PBE0 predicts that antifluorite Li2Se has a calculated E_g^dir of 5.172 eV.
DFT (r2SCAN) predicts that InHF2 (P6_3/mmc) has a ΔH_f of -1.67 eV/atom.